Simulation summary

We ran r²SCAN on Sc4Pd2Cu (R-3m) and found that its reflectivity for light of wavelength 450 nm is 26 %, its reflectivity for light of wavelength 550 nm is 44 %, its reflectivity for light of wavelength 633 nm is 53 % and its reflectivity for light of wavelength 650 nm is 53 %.

We ran r²SCAN on paramelaconite (Cu4O3) and found that its elastic modulus c11 is 196 GPa, its elastic modulus c12 is 68.4 GPa, its elastic modulus c13 is 131 GPa, its elastic modulus c33 is 272 GPa, its elastic modulus c44 is 13.4 GPa and its elastic modulus c66 is 8.9 GPa.

When CoIrCuSi (F-43m) is calculated with r²SCAN, the per-atom electron population of the occupied Si(3p) states is 3.0 and the silicon 3p band centre (filled states only, Fermi level at zero) is -5.30 eV.

When C5H6N2OSe (P21/c, no. 14) is calculated with HSE06, the calculated energy band gap is 3.21 eV.

We ran r²SCAN on the V-W-Cr-Mn compound VWCrMn (F-43m, no. 216) and found that its modulus of the V atomic spin moment with SO coupling is 1.10 μB, its modulus of the W atomic spin moment with SO coupling is 0.38 μB, its modulus of the Cr atomic spin moment with SO coupling is 0.91 μB, its modulus of the Mn atomic spin moment with SO coupling is 1.16 μB and its total spin magnetic moment with spin-orbit coupling is 0.29 μB per formula unit.

We ran r²SCAN on the Cr-Rh-Ga compound CrRh4Ga3 (R-3m, no. 166) and found that its avg. Bader charge (Cr) is 0.97 e, its avg. Bader charge (Rh) is -0.70 e and its avg. Bader charge (Ga) is 0.61 e.

When Ce4CNCl2 (P2/m) is calculated with r²SCAN, the minimum Ce–N interatomic distance is 2.52 Å, the minimum Ce–C interatomic distance is 2.54 Å and the minimum Ce–Cl interatomic distance is 3.06 Å.

When the V-Ru-Rh compound V4RuRh4 (I4/mmm, no. 139) is calculated with r²SCAN, the magnetic moment is 0.00 μB/atom.